Simulation summary

With HSE06 on r2SCAN geometries, we obtain for an O atom (bonded to 3 Ga; 3.99 Å from the defect) at interstitial H (charge -1; as a hydroxyl; nearest metals Ga at 2.3 Å, Ga at 2.3 Å, Zn at 3.0 Å, Ga at 3.0 Å and Ga at 3.1 Å) in Ga-Zn-O in the amorphous phase (Ga:Zn at. ratio 5:1) (remark: such values missed their lab check; a learned potential made the glass; the structure isn't a minimum in HSE06; metals trap two of the electrons) a ¹⁷O NMR quadrupolar coupling parameter C_Q of 4.20 MHz.
With TASK, we obtain for regular Si-Si bond + H, near the SiO2/Si0.75Ge0.25(001) interface (Si0.75Ge0.25 strained to Si) (in the Si0.75Ge0.25, 1.5 Å away from interface 1) (remark: one site in one model; one charge is only metastable; the passivant doesn't stay bonded at the defect; the defect moves or rebonds away from this site; the same calculation in HSE06 missed its lab check) a (+1/0) charge transition level above the VBM of Si0.75Ge0.25 of -0.25 eV.
Calculations on the recoil ejection of ZrF from the surface of fluorinated m-ZrO2(-111) (18.0 F/nm²) (ZrF with its bridging ligands kicked collectively along the outward normal, 3 Zr–O + 3 Zr–F + 1 F–Zr bonds to the surface, Zr depth 2.30 Å below the top atom, cell area 1.33 nm², 0 K) with PBEsol on r2SCAN geometries (remark: not checked against measurements) yield a single-point removal energy of neutral ZrF with no geometry optimization of 18.90 eV.
With r2SCAN+rVV10 on rescaled PBEsol geometries, we obtain for the step along [1-10] on the (110) surface of Rh in Fm-3m (unreconstructed, one layer high) (remark: this method missed its lab check; not converged with the slab's thickness or the k-mesh; run without spin, though a magnetic state lies lower) a step formation energy β per unit length extrapolated to infinite terrace width from 5.7–13.2 Å wide terraces of 3.8 meV/Å.
With r2SCAN+rVV10, we obtain for the etch step (*Ge)GeHF2 → *GeF + GeHF(g) (GeHF leaving) on hydrogen-terminated germanium (111) with one Ge-H bond per top-layer atom (lateral cell size: 1.25 nm²) (remark: the saddle covers only part of the step; so low a frequency is only rough) a lower bound on the magnitude of the TS imaginary frequency of 126 cm^-1.
With HSE06 on r2SCAN geometries, we obtain for an O atom (bonded to 3 In and 1 Ga; to 4 In without the defect; 3.46 Å from the defect) at an O vacancy holding two H (charge 0; as two H on metals; the missing O was bonded to 1 In, 1 Ga and 1 Zn; nearest metals Ga at 1.7 Å, Zn at 2.1 Å, In at 2.2 Å, Zn at 3.4 Å and Ga at 3.5 Å) in amorphous In-Ga-Zn oxide (In:Ga:Zn = 2:1:2) (remark: such values missed their lab check; a learned potential made the glass) a ¹⁷O NMR quadrupolar coupling parameter C_Q of 3.21 MHz.
Calculations on the etch step (*Si)2(*SiCl)GeCl + Cl(g) → (*Si)(*SiCl)GeCl2 + *Si• (Cl• breaking the Ge-Si back bond, from the Ge side; Ge in place of the reacting Si atom) on silicon (100)-(2×1) with a single chlorine on each dimer atom (in-plane supercell area: 1.18 nm2) with r2SCAN+rVV10 (remark: this method missed its lab check on barriers; no saddle was found; semilocal DFT tends to lower or remove radicals' barriers; the barrier from the intact adsorbed state is unknown) yield a transition-state energy relative to the initial state of the path of 0.00 eV.
With PBEsol (partly with r2SCAN force constants) + T-matrix and Boltzmann transport, we obtain for Ti replacing C in 3C-silicon carbide in F-43m, no. 216 (q = +1, S = 1/2, Ti displaced into an interstitial-vacancy-like configuration, defect density 1e20 cm⁻³, without electron-phonon scattering) (remark: the same calculation in r2SCAN missed its lab check on dopants that give free carriers; the defect's scattering is probably a little low; leaves out scattering by the defect's spin or reorientation; may not be converged in the phonon mesh; from a small supercell, whose images affect the defect strongly; sensitive to a small gap between the defect's levels) a lattice thermal conductivity reduction at room temperature of 64 % and an excess thermal resistivity at room temperature of 3.7 m K/kW.